Calculated properties

Crystal	Symmetry	Case	Method	Lattice constant a [Å]
tetragonal calcium fluoride (CaF2)	I4/mmm	Lu_{Ca}, (001)-oriented, in-plane biaxial strain of +1%, 1 of 8 sites doped	DFT-PBE	3.939